TaBr₅ on the Si-terminated (10-12) surface of TaSi₂; detailed balance with unit sticking on r2SCAN+rVV10//rev-vdW-DF2 (remark: the same calculation in rev-vdW-DF2 missed its lab check on binding energies; some starts fell apart, so it may be short-lived); log10 k_des (s⁻¹) at 200 °C: -4.6; log10 k_des (s⁻¹) at 300 °C: -0.7; log10 k_des (s⁻¹) at 400 °C: 2.0
ZnF₂ adsorbed on the Mo(110) surface; detailed balance with unit sticking on rev-vdW-DF2 (remark: this method missed its lab check on binding energies; an adsorbate has partly split; some starts fell apart, so it may be short-lived); log10 k_des (s⁻¹) at 200 °C: -13.0; log10 k_des (s⁻¹) at 300 °C: -8.1; log10 k_des (s⁻¹) at 400 °C: -4.7
HMe-amd adsorbed on Al/Ir-terminated IrAl(110), HMe-amd: N,N'-dimethylacetamidine; detailed balance with unit sticking on optB88-vdW//rev-vdW-DF2 (remark: the same calculation in rev-vdW-DF2 missed its lab check on binding energies); log10 k_des (s⁻¹) at 200 °C: 3.1; log10 k_des (s⁻¹) at 300 °C: 6.1; log10 k_des (s⁻¹) at 400 °C: 8.2
BH₂N(C(CH₃)(NCH₃))(CH₃) on Cu(111); detailed balance with unit sticking on optB88-vdW//rev-vdW-DF2 (remark: the same calculation in rev-vdW-DF2 missed its lab check on binding energies); log10 k_des (s⁻¹) at 200 °C: 6.8; log10 k_des (s⁻¹) at 300 °C: 8.9; log10 k_des (s⁻¹) at 400 °C: 10.4
Zn(C₂H₅)(acac) adsorbed on the Ru(0001) surface, acac: acetylacetonate; detailed balance with unit sticking on rev-vdW-DF2 (remark: this method missed its lab check on binding energies); log10 k_des (s⁻¹) at 200 °C: -8.1; log10 k_des (s⁻¹) at 300 °C: -3.2; log10 k_des (s⁻¹) at 400 °C: 0.2
CH₄ adsorbed on the Al/Co termination of CoAl(110); detailed balance with unit sticking on optB88-vdW//rev-vdW-DF2 (remark: the same calculation in rev-vdW-DF2 missed its lab check on binding energies); log10 k_des (s⁻¹) at 200 °C: 11.2; log10 k_des (s⁻¹) at 300 °C: 11.3; log10 k_des (s⁻¹) at 400 °C: 11.3
Al(CH₃CH(CH₂)CH₃)2F adsorbed on a (110)-oriented, aluminum-terminated Al₃Ta substrate; detailed balance with unit sticking on rev-vdW-DF2 (remark: this method missed its lab check on binding energies); log10 k_des (s⁻¹) at 200 °C: -0.7; log10 k_des (s⁻¹) at 300 °C: 2.7; log10 k_des (s⁻¹) at 400 °C: 5.1
surface-bound Al(N(CH₃)₂)2(acac) on Al₃Sc(111) terminated by both aluminum and scandium atoms, acac: acetylacetonate; detailed balance with unit sticking on rev-vdW-DF2 (remark: this method missed its lab check on binding energies); log10 k_des (s⁻¹) at 200 °C: -0.8; log10 k_des (s⁻¹) at 300 °C: 2.9; log10 k_des (s⁻¹) at 400 °C: 5.5
H₂ surface species on tetragonal MoSi₂(110) with Mo and Si in the outermost layer; detailed balance with unit sticking on RPBE//rev-vdW-DF2 (remark: the same calculation in rev-vdW-DF2 missed its lab check on binding energies); log10 k_des (s⁻¹) at 200 °C: 11.1; log10 k_des (s⁻¹) at 300 °C: 11.6; log10 k_des (s⁻¹) at 400 °C: 12.0
H₂O on the Al-terminated (100) surface of RuAl; detailed balance with unit sticking on RPBE//rev-vdW-DF2 (remark: the same calculation in rev-vdW-DF2 missed its lab check on binding energies); log10 k_des (s⁻¹) at 200 °C: 12.9; log10 k_des (s⁻¹) at 300 °C: 13.2; log10 k_des (s⁻¹) at 400 °C: 13.4
SiCl₃CH₃ adsorbed on the Co/Si termination of CoSi(100); detailed balance with unit sticking on r2SCAN+rVV10//rev-vdW-DF2 (remark: the same calculation in rev-vdW-DF2 missed its lab check on binding energies; an adsorbed state has a lower form, perhaps behind a barrier; the slab's lower magnetic state isn't used); log10 k_des (s⁻¹) at 200 °C: 8.6; log10 k_des (s⁻¹) at 300 °C: 9.9; log10 k_des (s⁻¹) at 400 °C: 10.8
BH2OC(CF3)(CHC(CF3)(O)) adsorbed on Ir(111); detailed balance with unit sticking on rev-vdW-DF2 (remark: this method missed its lab check on binding energies; a bond is so stretched that an adsorbate may be little more than its pieces; some starts fell apart, so it may be short-lived); log10 k_des (s⁻¹) at 200 °C: -2.9; log10 k_des (s⁻¹) at 300 °C: 0.9; log10 k_des (s⁻¹) at 400 °C: 3.6
N(CH₃)₃ on the γ-TiAl(110) surface terminated by Al; detailed balance with unit sticking on rev-vdW-DF2 (remark: this method missed its lab check on binding energies); log10 k_des (s⁻¹) at 200 °C: 6.4; log10 k_des (s⁻¹) at 300 °C: 8.1; log10 k_des (s⁻¹) at 400 °C: 9.3
CH₃Cl adsorbed on the Co(0001) surface; detailed balance with unit sticking on optB88-vdW//rev-vdW-DF2 (remark: the same calculation in rev-vdW-DF2 missed its lab check on binding energies); log10 k_des (s⁻¹) at 200 °C: 10.1; log10 k_des (s⁻¹) at 300 °C: 10.9; log10 k_des (s⁻¹) at 400 °C: 11.4
H₂O adsorbed on the Ni/Si termination of NiSi(111); detailed balance with unit sticking on optB88-vdW//rev-vdW-DF2 (remark: the same calculation in rev-vdW-DF2 missed its lab check on binding energies); log10 k_des (s⁻¹) at 200 °C: 10.2; log10 k_des (s⁻¹) at 300 °C: 11.1; log10 k_des (s⁻¹) at 400 °C: 11.6
cyclo[CH(SiCl3)CHCHCHCH] adsorbed on Si-terminated PtSi(011) (axes b < a < c); detailed balance with unit sticking on r2SCAN+rVV10//rev-vdW-DF2 (remark: the same calculation in rev-vdW-DF2 missed its lab check on binding energies); log10 k_des (s⁻¹) at 200 °C: -6.9; log10 k_des (s⁻¹) at 300 °C: -2.3; log10 k_des (s⁻¹) at 400 °C: 0.8
cyclo[C(CCH2)CHCHCHCH] adsorbed on Ni-terminated δ-Ni2Si(100) (axes b < a < c); detailed balance with unit sticking on r2SCAN+rVV10//rev-vdW-DF2 (remark: the same calculation in rev-vdW-DF2 missed its lab check on binding energies); log10 k_des (s⁻¹) at 200 °C: -15.9; log10 k_des (s⁻¹) at 300 °C: -9.8; log10 k_des (s⁻¹) at 400 °C: -5.6
ScCp2Cl adsorbed on Sc/Si-terminated ScSi(010) (axes c < a < b); detailed balance with unit sticking on optB88-vdW//rev-vdW-DF2 (remark: the same calculation in rev-vdW-DF2 missed its lab check on binding energies); log10 k_des (s⁻¹) at 200 °C: -8.8; log10 k_des (s⁻¹) at 300 °C: -4.0; log10 k_des (s⁻¹) at 400 °C: -0.8
SiI3N(CH3)2 adsorbed on Si-terminated Mo3Si(110); detailed balance with unit sticking on optB88-vdW//rev-vdW-DF2 (remark: the same calculation in rev-vdW-DF2 missed its lab check on binding energies; an adsorbate has partly split); log10 k_des (s⁻¹) at 200 °C: 3.3; log10 k_des (s⁻¹) at 300 °C: 6.1; log10 k_des (s⁻¹) at 400 °C: 7.9
SiH2(CH3)2 adsorbed on Ni(111); detailed balance with unit sticking on optB88-vdW//rev-vdW-DF2 (remark: the same calculation in rev-vdW-DF2 missed its lab check on binding energies; some starts fell apart, so it may be short-lived); log10 k_des (s⁻¹) at 200 °C: 11.1; log10 k_des (s⁻¹) at 300 °C: 11.7; log10 k_des (s⁻¹) at 400 °C: 12.1
atomic I adsorbed on Al-terminated θ-CuAl2(001); detailed balance with unit sticking on rev-vdW-DF2 (remark: this method missed its lab check on binding energies); log10 k_des (s⁻¹) at 200 °C: -16.0; log10 k_des (s⁻¹) at 300 °C: -10.8; log10 k_des (s⁻¹) at 400 °C: -7.2
CH₃ on the Si-terminated (110) surface of Mo₅Si₃; detailed balance with unit sticking on optB88-vdW//rev-vdW-DF2 (remark: the same calculation in rev-vdW-DF2 missed its lab check on binding energies); log10 k_des (s⁻¹) at 200 °C: -6.6; log10 k_des (s⁻¹) at 300 °C: -2.6; log10 k_des (s⁻¹) at 400 °C: 0.3
AlF adsorbed on the Al/Rh termination of RhAl(110); detailed balance with unit sticking on RPBE//rev-vdW-DF2 (remark: the same calculation in rev-vdW-DF2 missed its lab check on binding energies); log10 k_des (s⁻¹) at 200 °C: -11.1; log10 k_des (s⁻¹) at 300 °C: -6.5; log10 k_des (s⁻¹) at 400 °C: -3.2
WOBr₃ adsorbed on the W(110) surface; detailed balance with unit sticking on RPBE//rev-vdW-DF2 (remark: the same calculation in rev-vdW-DF2 missed its lab check on binding energies; a bond is so stretched that an adsorbate may be little more than its pieces; some starts fell apart, so it may be short-lived); log10 k_des (s⁻¹) at 200 °C: -16.1; log10 k_des (s⁻¹) at 300 °C: -10.0; log10 k_des (s⁻¹) at 400 °C: -5.7